Task: estimate the r2SCAN+U result for Ac3Co2NbO9 (P21/c).
Answer: density 8.55 g/cm³ and formation energy ΔEcp relative to the most competing phases -30 meV per atom

Q: What does r2SCAN+rVV10 give for AgIn (Pm-3m)?
A: The density is 9.14 g/cm³, the formation energy ΔEcp relative to the most competing phases is 103 meV per atom, the cohesive energy is 2.86 eV per atom and the N(EF) is 0.35 per eV per atom.

Q: What does r2SCAN meta-GGA give for SrMgO2 (Pnma)?
A: The density is 4.33 g/cm³, the formation energy ΔEcp relative to the most competing phases is 104 meV per atom and the cohesive energy is 5.17 eV per atom.

Task: estimate the r2SCAN meta-GGA result for KNaTaWO6 (R3m).
Answer: density 7.14 g/cm³, formation energy ΔEcp relative to the most competing phases 17 meV per atom, cohesive energy 6.09 eV per atom and N(EF) 0.15 per eV per atom

Q: What does r2SCAN meta-GGA give for Hf4CN3 (P4/mmm)?
A: The density is 13.49 g/cm³, the formation energy ΔEcp relative to the most competing phases is 22 meV per atom, the cohesive energy is 7.65 eV per atom and the N(EF) is 0.27 per eV per atom.

Task: estimate the r2SCAN meta-GGA result for LiSb3O8 (P21/c).
Answer: density 6.22 g/cm³, formation energy ΔEcp relative to the most competing phases 22 meV per atom and cohesive energy 4.30 eV per atom

Task: estimate the r2SCAN meta-GGA result for Lu3SiSe2 (P-3m1).
Answer: density 8.56 g/cm³, formation energy ΔEcp relative to the most competing phases 62 meV per atom, cohesive energy 5.31 eV per atom and N(EF) 0.26 per eV per atom

Task: estimate the r2SCAN+rVV10 result for NaSnBi3 (R3m).
Answer: density 7.70 g/cm³, cohesive energy 2.57 eV per atom and N(EF) 0.115 per eV per atom

Q: What does r2SCAN+U+rVV10 give for Rb2WOF6 (Cm)?
A: The density is 4.00 g/cm³ and the formation energy ΔEcp relative to the most competing phases is 7 meV per atom.

Task: estimate the HSE06 hybrid DFT result for IrZnAl (I4mm).
Answer: density 11.46 g/cm³ and formation energy ΔEcp relative to the most competing phases 185 meV per atom

Task: estimate the DFT (PBEsol) result for LiPd2Al4 (R-3m).
Answer: density 5.12 g/cm³ and N(EF) 0.31 per eV per atom

Q: What does r2SCAN meta-GGA give for LaVO4 (P21/c)?
A: The density is 5.05 g/cm³, the formation energy ΔEcp relative to the most competing phases is 10 meV per atom and the cohesive energy is 6.59 eV per atom.

Q: What does r2SCAN meta-GGA give for TlAu3S2 (Ima2)?
A: The density is 9.94 g/cm³, the formation energy ΔEcp relative to the most competing phases is 0 meV per atom and the cohesive energy is 3.30 eV per atom.

Q: What does r2SCAN meta-GGA give for Pb2GeTa4O13 (P21)?
A: The density is 8.00 g/cm³, the formation energy ΔEcp relative to the most competing phases is 14 meV per atom and the cohesive energy is 6.50 eV per atom.

Task: estimate the r2SCAN meta-GGA result for Ti4N3 (R-3m).
Answer: density 5.19 g/cm³, formation energy ΔEcp relative to the most competing phases 22 meV per atom, cohesive energy 6.47 eV per atom and N(EF) 0.50 per eV per atom

Q: What does r2SCAN meta-GGA give for Be2GeB2O7 (Imm2)?
A: The density is 3.82 g/cm³, the formation energy ΔEcp relative to the most competing phases is 91 meV per atom and the cohesive energy is 6.05 eV per atom.

Q: What does r2SCAN+rVV10 give for MgGe4Te5 (I4)?
A: The density is 5.95 g/cm³ and the cohesive energy is 3.27 eV per atom.

Q: What does r2SCAN meta-GGA give for Ba4YBi2TaO12 (Cm)?
A: The density is 7.51 g/cm³, the formation energy ΔEcp relative to the most competing phases is 9 meV per atom and the cohesive energy is 5.67 eV per atom.

Q: What does r2SCAN+rVV10 give for Mg2Sb2Te5 (P-3m1)?
A: The density is 5.70 g/cm³, the formation energy ΔEcp relative to the most competing phases is 23 meV per atom and the cohesive energy is 2.90 eV per atom.

Task: estimate the r2SCAN meta-GGA result for Bi7Pt10O24 (P1).
Answer: density 11.71 g/cm³ and N(EF) 0.377 per eV per atom

Q: What does r2SCAN+rVV10 give for Cu2HgSiTe3S (Cm)?
A: The density is 6.34 g/cm³, the formation energy ΔEcp relative to the most competing phases is 45 meV per atom and the cohesive energy is 3.25 eV per atom.

When Pb2MnTeO6 (cubic, Fm-3m) is measured, the density is 8.643 g/cm³ (single crystal, X-ray density).
Task: estimate the r2SCAN+U result for Pb2MnTeO6 (R3).
Answer: density 8.57 g/cm³ and formation energy ΔEcp relative to the most competing phases 9 meV per atom

Task: estimate the r2SCAN+rVV10 result for BiSbAs2 (Pm).
Answer: density 7.36 g/cm³, cohesive energy 2.89 eV per atom and N(EF) 0.065 per eV per atom

Task: estimate the r2SCAN+U result for Ta2V4O9 (P-3c1).
Answer: density 7.03 g/cm³

Task: estimate the r2SCAN meta-GGA result for ThZr6Ni7In3PbBi3 (R3).
Answer: density 9.23 g/cm³, formation energy ΔEcp relative to the most competing phases 26 meV per atom and cohesive energy 4.80 eV per atom

Task: estimate the r2SCAN meta-GGA result for BaSrLa4Be2O10 (P21).
Answer: density 6.47 g/cm³, formation energy ΔEcp relative to the most competing phases 31 meV per atom and cohesive energy 6.45 eV per atom

Q: What does r2SCAN+U give for NiPtRh2O6 (R3)?
A: The density is 8.75 g/cm³ and the formation energy ΔEcp relative to the most competing phases is 54 meV per atom.

Task: estimate the r2SCAN meta-GGA result for Ta2NbN5 (Cmcm).
Answer: density 8.51 g/cm³, formation energy ΔEcp relative to the most competing phases 3 meV per atom and cohesive energy 6.96 eV per atom

Task: estimate the r2SCAN+U result for Bi3Mn4InO14 (R32).
Answer: density 7.73 g/cm³ and formation energy ΔEcp relative to the most competing phases 38 meV per atom

Q: What does r2SCAN+rVV10 give for PaNb3O10 (P6/mmm)?
A: The density is 5.97 g/cm³, the formation energy ΔEcp relative to the most competing phases is 108 meV per atom and the cohesive energy is 7.04 eV per atom.

Q: What does r2SCAN meta-GGA give for Ti5N6 (C2/m)?
A: The density is 4.86 g/cm³, the formation energy ΔEcp relative to the most competing phases is 16 meV per atom, the cohesive energy is 6.53 eV per atom and the N(EF) is 0.29 per eV per atom.

Task: estimate the r2SCAN meta-GGA result for NbBSe (P-3m1).
Answer: density 6.38 g/cm³, formation energy ΔEcp relative to the most competing phases -30 meV per atom, cohesive energy 5.95 eV per atom and N(EF) 0.20 per eV per atom